Computed values

According to MACE-MPA-0 (machine-learned potential), a neutral Sn monovacancy (site 2 of 2) in SnSi5 [P3m1, trigonal] (36-atom supercell, Sn-rich conditions) (remark: doubtful: a label or description may not fit the structure that was computed) has a formation energy of 0.6 eV.
According to SOGGA, a neutral Br monovacancy in FeOBr [P2/c, monoclinic] (relative to the pure elements, supercell of 24 atoms) (remark: doubtful: it includes the strain energy of another functional's geometry) has a formation energy of 1.3 eV.
At the r2SCAN+D3(BJ)-ATM level, a neutral O monovacancy (next to 2 Ti) in Sr3NbTi2O9 [P-3m1, trigonal] (relative to the pure elements, supercell of 30 atoms) shows a formation energy of 6.7 eV.
At the HSE06 level, the neutral Hf self-interstitial in Hf3ZrO8 [P-42m, tetragonal] (relative to the pure elements, supercell of 24 atoms) (remark: doubtful) shows a formation energy of 5.5 eV.
At the optB86b-vdW level, a neutral In-on-As antisite (site 6 of 7) in In5Al2As7 [P1, triclinic] (relative to the pure elements, supercell of 28 atoms) (remark: doubtful: it includes the strain energy of another functional's geometry) shows a formation energy of 2.3 eV.
According to MACE-MPA-0+D3(BJ) (machine-learned potential), neutral O at an interstitial site in Hf3SnSe8 [P2/m, monoclinic] (relative to the pure elements, supercell of 24 atoms) has a formation energy of -1.9 eV.
According to HSE06+D3(BJ), a neutral Se monovacancy (site 1 of 5) in In5Ga3Te3Se5 [P1, triclinic] (relative to the pure elements, supercell of 32 atoms) (remark: doubtful: it includes the strain energy of another functional's geometry) has a formation energy of 2.9 eV.
According to r2SCAN+SOC, a neutral Ga monovacancy in Ca2Cu3Ga [P6_3/mmc, hexagonal] (relative to the pure elements, supercell of 36 atoms) has a formation energy of 2.2 eV.
At the PET-OMAD-S (machine-learned potential) level, a neutral Ir monovacancy in V2Ru5Ir [Amm2, orthorhombic] (relative to the pure elements, supercell of 32 atoms) shows a formation energy of 3.2 eV.
According to vdW-DF3-opt2, a neutral Ge monovacancy in SnHfGe2O7 [C2, monoclinic] (relative to the pure elements, supercell of 33 atoms) (remark: doubtful: it includes the strain energy of another functional's geometry) has a formation energy of 3.9 eV.
According to r2SCAN, a neutral Si monovacancy (site 2 of 8) in SnGe2Si4 [R3m, rhombohedral] (relative to the pure elements, supercell of 42 atoms) has a formation energy of 1.4 eV.
At the PET-OMat-S (machine-learned potential) level, the neutral P self-interstitial in La5PSe4 [I4/mmm, tetragonal] (relative to the pure elements, supercell of 30 atoms) shows a formation energy of 1.5 eV.
At the LDA level, a neutral In monovacancy (site 2 of 8) in In8Se7S [P3m1, trigonal] (relative to the pure elements, supercell of 48 atoms) (remark: doubtful: it includes the strain energy of another functional's geometry) shows a formation energy of 2.6 eV.
At the r2SCAN level, a neutral Hf-on-Zr antisite in Hf3Zr3GaBi2 [P-62m, hexagonal] (relative to the pure elements, supercell of 27 atoms) shows a formation energy of 0.4 eV.
At the rVV10 level, a neutral Se-on-S antisite (next to 3 Zr) in HfZr2S4Se2 [P-3m1, trigonal] (relative to the pure elements, supercell of 36 atoms) shows a formation energy of 0.6 eV.
According to PBEsol, a neutral N vacancy (site 1 of 8) in ScGa5Al2N8 [Cm] (32-atom cell, from the pure elements) has a formation energy of 4.4 eV.
At the r2SCAN level, a neutral Sn-on-Ga antisite (4-fold site) in Ba5Ga5Sn [P-6m2, hexagonal] (relative to the pure elements, supercell of 33 atoms) shows a formation energy of -0.1 eV.
At the optB88-vdW level, a neutral Ga monovacancy (next to 1 In and 3 Se) in InGa2TeSe2 [P3m1, trigonal] (relative to the pure elements, supercell of 48 atoms) (remark: doubtful: it includes the strain energy of another functional's geometry) shows a formation energy of 2.1 eV.
According to PET-OMat-S+D3(BJ) (machine-learned potential), a neutral Sn-on-Ga antisite in Fe3GaSn2 [P6/mmm, hexagonal] (relative to the pure elements, supercell of 36 atoms) has a formation energy of 0.2 eV.
At the PBEsol level, a neutral U monovacancy in CsUAgSe3 [Cmcm, orthorhombic] (relative to the pure elements, supercell of 36 atoms) shows a formation energy of 2.6 eV.
According to HSE06, a neutral Cu monovacancy (next to 12 Cu) in AgCu3 [P4/mmm, tetragonal] (32-atom supercell, Cu-rich conditions) (remark: doubtful: it includes the strain energy of another functional's geometry) has a formation energy of 0.9 eV.
At the r2SCAN+D3(BJ)-ATM level, a neutral Te-on-Se antisite (site 3 of 8) in Hf4ZrSe8Te2 [P3m1, trigonal] (relative to the pure elements, supercell of 45 atoms) shows a formation energy of 0.8 eV.
According to WC, a neutral Ga monovacancy (5-fold site) in Y2AuCu4Ga3 [P-4m2, tetragonal] (relative to the pure elements, supercell of 30 atoms) (remark: doubtful: it includes the strain energy of another functional's geometry) has a formation energy of 1.4 eV.
According to PET-OMat-S (machine-learned potential), a neutral As-on-B antisite (site 1 of 5) in Ga3B5N4As4 [Cm, monoclinic] (relative to the pure elements, supercell of 32 atoms) has a formation energy of 3.2 eV.